Cs2HfMo3O12 [No. 15]; r²SCAN; mean atoms-in-molecules (AIM) basin volume for Cs: 36.9 Å^3; mean atoms-in-molecules (AIM) basin volume for Hf: 10.0 Å^3; mean atoms-in-molecules (AIM) basin volume for Mo: 11.0 Å^3; mean atoms-in-molecules (AIM) basin volume for O: 18.1 Å^3
CaLaPdGa [Amm2]; r²SCAN; mean atoms-in-molecules (AIM) basin volume for Ca: 15.5 Å^3; mean atoms-in-molecules (AIM) basin volume for La: 26.0 Å^3; mean atoms-in-molecules (AIM) basin volume for Pd: 31.3 Å^3; mean atoms-in-molecules (AIM) basin volume for Ga: 30.6 Å^3
MnCrAsO6 [No. 102]; r2SCAN+U; mean atoms-in-molecules (AIM) basin volume for Mn: 6.7 Å^3; mean atoms-in-molecules (AIM) basin volume for Cr: 7.4 Å^3; mean atoms-in-molecules (AIM) basin volume for As: 5.9 Å^3; mean atoms-in-molecules (AIM) basin volume for O: 10.8 Å^3
K2NpSbSe4 [No. 10]; r2SCAN+rVV10; mean atoms-in-molecules (AIM) basin volume for K: 21.5 Å^3; mean atoms-in-molecules (AIM) basin volume for Np: 22.4 Å^3; mean atoms-in-molecules (AIM) basin volume for Sb: 22.8 Å^3; mean atoms-in-molecules (AIM) basin volume for Se: 37.2 Å^3
BaPt3Ag2 [No. 191]; r²SCAN; mean atoms-in-molecules (AIM) basin volume for Ba: 23.4 Å^3; mean atoms-in-molecules (AIM) basin volume for Pt: 21.5 Å^3; mean atoms-in-molecules (AIM) basin volume for Ag: 16.7 Å^3
VZn2 [No. 139]; r²SCAN; mean atoms-in-molecules (AIM) basin volume for V: 12.2 Å^3; mean atoms-in-molecules (AIM) basin volume for Zn: 14.6 Å^3
GdCuAl [P-62m]; r²SCAN; mean atoms-in-molecules (AIM) basin volume for Gd: 18.5 Å^3; mean atoms-in-molecules (AIM) basin volume for Cu: 22.3 Å^3; mean atoms-in-molecules (AIM) basin volume for Al: 17.1 Å^3
RbGaZrCl6 [No. 163]; r2SCAN+rVV10; mean atoms-in-molecules (AIM) basin volume for Rb: 28.7 Å^3; mean atoms-in-molecules (AIM) basin volume for Ga: 23.5 Å^3; mean atoms-in-molecules (AIM) basin volume for Zr: 11.7 Å^3; mean atoms-in-molecules (AIM) basin volume for Cl: 35.0 Å^3
LaRhSi [No. 198]; r²SCAN; mean atoms-in-molecules (AIM) basin volume for La: 22.7 Å^3; mean atoms-in-molecules (AIM) basin volume for Rh: 25.0 Å^3; mean atoms-in-molecules (AIM) basin volume for Si: 17.6 Å^3
CaIn3 [No. 139]; r²SCAN; mean atoms-in-molecules (AIM) basin volume for Ca: 14.7 Å^3; mean atoms-in-molecules (AIM) basin volume for In: 30.1 Å^3
Sc2GaB2 [No. 65]; r²SCAN; mean atoms-in-molecules (AIM) basin volume for Sc: 10.4 Å^3; mean atoms-in-molecules (AIM) basin volume for Ga: 21.5 Å^3; mean atoms-in-molecules (AIM) basin volume for B: 12.1 Å^3
Cs2Ni3Se4 [Fmmm]; r2SCAN+rVV10; mean atoms-in-molecules (AIM) basin volume for Cs: 35.6 Å^3; mean atoms-in-molecules (AIM) basin volume for Ni: 14.8 Å^3; mean atoms-in-molecules (AIM) basin volume for Se: 29.6 Å^3
RbAg2As3Se6 [No. 14]; r2SCAN+rVV10; mean atoms-in-molecules (AIM) basin volume for Rb: 28.9 Å^3; mean atoms-in-molecules (AIM) basin volume for Ag: 21.7 Å^3; mean atoms-in-molecules (AIM) basin volume for As: 22.2 Å^3; mean atoms-in-molecules (AIM) basin volume for Se: 30.8 Å^3
C9H10ClN3O [No. 2]; r2SCAN+rVV10; mean atoms-in-molecules (AIM) basin volume for C: 8.2 Å^3; mean atoms-in-molecules (AIM) basin volume for H: 5.8 Å^3; mean atoms-in-molecules (AIM) basin volume for O: 17.9 Å^3; mean atoms-in-molecules (AIM) basin volume for N: 13.1 Å^3; mean atoms-in-molecules (AIM) basin volume for Cl: 28.6 Å^3
Pd4Au5 [No. 71]; r²SCAN; mean atoms-in-molecules (AIM) basin volume for Pd: 15.2 Å^3; mean atoms-in-molecules (AIM) basin volume for Au: 17.2 Å^3
RbTl(SeH)2 [No. 87]; r2SCAN+rVV10; mean atoms-in-molecules (AIM) basin volume for Rb: 26.3 Å^3; mean atoms-in-molecules (AIM) basin volume for Tl: 32.0 Å^3; mean atoms-in-molecules (AIM) basin volume for H: 6.8 Å^3; mean atoms-in-molecules (AIM) basin volume for Se: 33.7 Å^3
C18H18ClNO [No. 2]; r2SCAN+rVV10; mean atoms-in-molecules (AIM) basin volume for C: 10.2 Å^3; mean atoms-in-molecules (AIM) basin volume for H: 6.2 Å^3; mean atoms-in-molecules (AIM) basin volume for O: 16.3 Å^3; mean atoms-in-molecules (AIM) basin volume for N: 13.7 Å^3; mean atoms-in-molecules (AIM) basin volume for Cl: 30.2 Å^3
Sr2CaGeO [No. 123]; r²SCAN; mean atoms-in-molecules (AIM) basin volume for Sr: 19.6 Å^3; mean atoms-in-molecules (AIM) basin volume for Ca: 15.4 Å^3; mean atoms-in-molecules (AIM) basin volume for Ge: 50.1 Å^3; mean atoms-in-molecules (AIM) basin volume for O: 15.8 Å^3
CaCuGa5 [P4/mmm]; r²SCAN; mean atoms-in-molecules (AIM) basin volume for Ca: 12.5 Å^3; mean atoms-in-molecules (AIM) basin volume for Cu: 14.7 Å^3; mean atoms-in-molecules (AIM) basin volume for Ga: 19.8 Å^3
C6H14CuO8 [No. 14]; r2SCAN+rVV10; mean atoms-in-molecules (AIM) basin volume for Cu: 9.2 Å^3; mean atoms-in-molecules (AIM) basin volume for H: 4.5 Å^3; mean atoms-in-molecules (AIM) basin volume for C: 6.9 Å^3; mean atoms-in-molecules (AIM) basin volume for O: 14.7 Å^3
Na2ZrSn3Se6 [No. 12]; r2SCAN+rVV10; mean atoms-in-molecules (AIM) basin volume for Na: 9.5 Å^3; mean atoms-in-molecules (AIM) basin volume for Zr: 14.1 Å^3; mean atoms-in-molecules (AIM) basin volume for Sn: 23.7 Å^3; mean atoms-in-molecules (AIM) basin volume for Se: 33.8 Å^3
In3O3N [No. 166]; r²SCAN; mean atoms-in-molecules (AIM) basin volume for In: 13.1 Å^3; mean atoms-in-molecules (AIM) basin volume for O: 14.0 Å^3; mean atoms-in-molecules (AIM) basin volume for N: 14.4 Å^3
YRhAs [No. 189]; r²SCAN; mean atoms-in-molecules (AIM) basin volume for Y: 14.4 Å^3; mean atoms-in-molecules (AIM) basin volume for Rh: 19.7 Å^3; mean atoms-in-molecules (AIM) basin volume for As: 20.9 Å^3
NiNF [No. 164]; r2SCAN+rVV10; mean atoms-in-molecules (AIM) basin volume for Ni: 8.4 Å^3; mean atoms-in-molecules (AIM) basin volume for N: 8.7 Å^3; mean atoms-in-molecules (AIM) basin volume for F: 12.2 Å^3